Calculated properties

We ran DFT (r2SCAN) on SrPtGe3 (space group I4mm) and found that its density is 8.068 g/cm³, its mean distance to the nearest neighbour is 2.665 Å, its lattice constant a is 4.515 Å, its lattice constant c is 10.11 Å and its mean distance from the Sr site to its 17 nearest neighbours is 3.420 Å. As measured, it has a = 4.486, c = 10.136 Å (BaNiSn3 type, powder, X-ray Rietveld refinement).

We ran hybrid DFT (HSE06) on Fe3Al (space group Fm-3m) ((111) plane strained biaxially by +3.6%, remaining dimensions unchanged) and found that its density of states within about 0.2 eV of the Fermi level is 0.350 states/eV per atom, its spin polarisation near the Fermi level is -30.61 %, its largest spin moment on one atom is 3.059 μB, its energy relative to the unstrained cell is 14.59 meV/atom and its mean in-plane stress, positive in tension is 6.889 GPa. Experiment gives unstrained Fe3Al (D03, Fm-3m) an ordered moment of 1.46 μB (for Fe, Fe1 site).

We ran r2SCAN+D3(BJ) on GaAl4BAs6 (space group Cm) (remark: doubtful: it includes the strain energy of another functional's geometry) and found that its energy of formation is -0.39 eV/atom.

We ran PET-MAD-S 1.6 (machine-learned potential) on ScWN3 (space group Pm) and found that its energy of formation is -1.15 eV/atom.

We ran hybrid DFT (HSE06) on Sr2AlTaO6 (space group I4/m) (on the lattice of Sr2AlBiO6) (remark: doubtful) and found that its theoretical band gap is 5.13 eV.

We ran DFT-PBEsol on BaLa2YRu (space group P4/mmm) and found that its volume is 34.5 Å³/atom.

When NaH3N3C3O3Cl (space group R3m) ((0001) plane strained biaxially by -2.25%, remaining dimensions unchanged) is calculated with r2SCAN+D4, the static permittivity is 4.1.

We ran SevenNet-l3i5 (machine-learned potential) on YPd7 (space group Fm-3m) and found that its volume is 16.6 Å³/atom.

We ran SOGGA on CaMgAgEu (space group F-43m) (remark: not the ground state) and found that its lowest optical phonon at the zone centre (negative if imaginary) is 65.67 cm⁻¹.

We ran PET-OMAD-S (machine-learned potential) on Nb4V2Cu3Au (space group Amm2) and found that its transverse speed of sound in a polycrystal is 2.188 km/s and its elastic Debye temperature is 299.1 K.

When NbCoNiAl (space group F-43m) is calculated with optB88-vdW (remark: doubtful: it includes the strain energy of another functional's geometry), the energy of formation is -0.42 eV/atom.

We ran DFT-PBEsol on AgSbTe (space group C2/c) and found that its mean electron mass is 0.19 m_e.

We ran LAK on Th2N2Se (space group P-3m1) (uniaxial strain ∥ [1-100]: +1%) and found that its energy relative to the unstrained cell is 0.802 meV/atom and its uniaxial stress, positive in tension is 1.391 GPa.

When InCdVBr6 (space group P312) is calculated with PBEsol+DMFT, the largest lasting moment of a d shell in the paramagnet is 3.018 μB and the largest instantaneous moment of a d shell is 3.156 μB.

When L12 Au3Cu is calculated with SCAN (remark: doubtful: the k-mesh, or the interpolation on it, may be too coarse), the density of states within about 0.2 eV of the Fermi level is 0.322 states/eV per atom and the mean Fermi velocity is 8.460 10⁵ m/s.

When SrPdTe (space group F-43m) (at the lattice parameters of CaPdTe) is calculated with DFT-PBEsol (remark: without LO-TO splitting), the top optical phonon is 175 cm-1.